Simulation summary

## ordered Sr$_{0.5}$Ca$_{0.5}$ZnIn in P-3m1
r2SCAN results
bulk modulus: 43 GPa